Simulation summary

- HfSnO4 (Cmmm, no. 65): GGA-PBEsol ⟨ε_∞⟩ 4.611, mean long-wavelength refractive index 2.147
- In4AlN4Sb (R3m): PET-OMat-S (machine-learned potential) bulk modulus B_0 86 GPa